{"compound": "ordered Cd₀.₅Hg₀.₅Te", "space_group": "#115", "system": "-1% strain applied along the [100] axis", "method": "PBEsol", "lattice parameter c [angstrom]": 6.533, "calculated density [g/cc]": 6.870, "mean nearest-neighbour (NN) spacing [angstrom]": 2.812, "minimum first-shell distance around Hg [angstrom]": 2.818, "distance from Hg to its farthest first-shell neighbor [angstrom]": 2.820, "average lateral strain [%]": 0.359}